First-principles data

chalcopyrite cadmium germanium diarsenide (I-42d), Sb-on-As substitution, 1 in 16 / optPBE-vdW (remark: doubtful: it includes the strain energy of another functional's geometry) / substitutional energy 0.32 eV
MgHgS2 (Pmc21) / vdW-DF / hole conductivity effective mass (directional harmonic mean) 0.541 m₀